{"compound": "bare Rh(111)", "system": "band of the symmetric Ti-Cl stretch of Cl bonded to Rh and Ti (one mode per cell) at the reacting site before the step TiCl3* → TiCl2* + Cl* (earlier: TiCl4 dissociates at its bond to Cl), 1.0 nm² cell", "method": "rev-vdW-DF2", "average length of the stretching bonds [angstrom]": 2.312}
{"compound": "silicon (001) (clean, 2x1 reconstruction)", "system": "band of the Si-H stretch of SiH bonded to three Si (one mode per cell) at the reacting site after the step SiH3Cl(g) → SiH2Cl* + H* (at neighbouring atoms of two dimers in one row (bare Si and bare Ge)), A_cell = 2.4 nm²", "method": "rev-vdW-DF2", "remark": "the product may have lower forms", "average length of the stretching bonds [angstrom]": 1.507}
{"compound": "α-cristobalite SiO2(101) with 4.9 single silanols per nm²", "system": "band of the antisymmetric Hf-N stretch of N bonded to two C and Hf (mixed with the rock of CH3 bonded to N; symmetric N-C stretch of CH3 bonded to N; one mode per cell) at the reacting site after the step Zn-O-H* + Hf(NMe2)4 → Zn-O-Hf(NMe2)3* + HNMe2 (earlier: ZnMe2 binds at O-H and loses Me as CH4, then H2O replaces the grafted group's Me with OH, releasing CH4), 1.6 nm² cell", "method": "r2SCAN+rVV10", "remark": "the product may have lower forms", "average length of the stretching bonds [angstrom]": 2.020, "longitudinal Cartesian force constant between the bonded atoms [eV/Å²]": 20.1, "weight of the assigned motion in the band [%]": 48}
{"compound": "OH-terminated amorphous InGaZnO4 (6.9 OH nm⁻²)", "system": "band of the Si-O stretch of O bonded to Ga and Si (one mode per cell) at the reacting site before the step O-SiH2(NEt2)* + H2O → O-SiH2(OH)* + HNEt2 (earlier: SiH2(NEt2)2 binds at O-H and loses NEt2 as HNEt2), A_cell = 1.2 nm²", "method": "r2SCAN+rVV10", "remark": "one small patch, and a learned potential made the glass", "average length of the stretching bonds [angstrom]": 1.621, "longitudinal Cartesian force constant between the bonded atoms [eV/Å²]": 27.9, "weight of the assigned motion in the band [%]": 58}
{"compound": "clean p(2×2)-reconstructed Ge(100) surface with asymmetric dimers", "system": "band of the antisymmetric C-H stretch of CH3 bonded to N (the higher in wavenumber of 2 such; 11 modes per cell) at the reacting site after the step Hf(NMe2)4 → Hf(NMe2)3* + NMe2*, A_cell = 1.3 nm²", "method": "rev-vdW-DF2", "remark": "the product may have lower forms", "average length of the stretching bonds [angstrom]": 1.104}
{"compound": "half a monolayer of O in threefold-hollow sites on W(110), 2×1", "system": "band of the symmetric C-H stretch of CH3 bonded to Si (3 modes per cell) at the reacting site after the step SiMe3(NMe2) → SiMe3* + NMe2*, A_cell = 1.1 nm²", "method": "rev-vdW-DF2", "remark": "the product may have lower forms", "average length of the stretching bonds [angstrom]": 1.103}
{"compound": "OH-terminated α-Al2O3(0001) with 15.3 bridging OH nm⁻²", "system": "band of the Al-O stretch of OH bonded to two Al (mixed with the bend of OH bonded to two Al; one mode per cell) at the reacting site before the step O-H* + (O)2MoF4* → (O)3MoF3* + HF (earlier: MoF6 binds at O-H and loses F as HF, then the grafted group loses F as HF to another O-H), A_cell = 1.4 nm²", "method": "DFT (PBEsol)", "average length of the stretching bonds [angstrom]": 1.811}
{"compound": "Ru(0001)-(2×2)-O (hcp hollow, 1/4 ML)", "system": "band of the C-H stretch of CH3 bonded to N (the 2nd highest in wavenumber of 3 such; one mode per cell) at the reacting site after the step Ti(NMe2)4 → Ti(NMe2)3* + NMe2*, A_cell = 1.0 nm²", "method": "DFT (PBEsol)", "remark": "the product may have lower forms", "average length of the stretching bonds [angstrom]": 1.137}